Computed values

When vacancy-compensated Sc-doped HfO2 in the antipolar Pbca structure, 6.25% Sc on cation sites, 1.56% V_O on O sites (clamped to the polar phase's (111) plane at -1% biaxial strain, in its own lowest orientation, one quasi-random Hf30Sc2O63 cell) is calculated with HSE06 on r2SCAN+rVV10 geometries (remark: not checked against measurements), the highest filled level relative to the polar Pca21 film's (aligned at the anions) is -0.12 eV and the lowest empty level relative to the polar Pca21 film's (aligned at the anions) is 0.01 eV.

We ran HSE06 on r2SCAN+rVV10 geometries on lanthanum-doped HfO2 in the polar Pca2_1 phase, La on 12.5% of cation sites with compensating V_O on 3.12% of O sites (clamped to the polar phase's (111) plane at 0% biaxial strain, in its own lowest orientation, one quasi-random Hf28La4O62 cell) (remark: not checked against measurements) and found that its highest filled level relative to the polar Pca21 film's (aligned at the anions) is 0.00 eV and its lowest empty level relative to the polar Pca21 film's (aligned at the anions) is -0.03 eV.

We ran HSE06 on r2SCAN+rVV10 geometries on antipolar orthorhombic (Pbca) Hf0.5Zr0.5O2 doped with 12.5 cat.% Ti (clamped to the polar phase's (111) plane at 0% biaxial strain, in its own lowest orientation, one quasi-random Hf14Zr14Ti4O64 cell) (remark: not checked against measurements) and found that its highest filled level relative to the polar Pca21 film's (aligned at the anions) is -0.09 eV and its lowest empty level relative to the polar Pca21 film's (aligned at the anions) is -0.13 eV.

We ran HSE06 on r2SCAN+rVV10 geometries on polar orthorhombic (Pca21) ZrO2 with Ce on 12.5% of the cation sites (clamped to the polar phase's (001) plane at -2% biaxial strain, in its own lowest orientation, one quasi-random Zr28Ce4O64 cell) (remark: not checked against measurements) and found that its highest filled level relative to the polar Pca21 film's (aligned at the anions) is -0.05 eV and its lowest empty level relative to the polar Pca21 film's (aligned at the anions) is -0.13 eV.